compound & case & functional & remark & shortest bond length Ge-Ge [Å] & longest bond length Ge-Ge [Å] & bond length Ge-N (to the adsorbate) [Å] \\
\hline
clean Ge(100)-p(2×2) with buckled dimers & surface Ge atom (bonded to 3 Ge, and to N of the adsorbate; 0.6 Å below the adsorbate-free surface's top heavy atom) beside reacted NF3 (split into F2N (on Ge) and F (on Ge)), adsorbed at an areal density of 0.78/nm² & r2SCAN+rVV10 & other products may be lower & 2.45 & 2.51 & 1.98 \\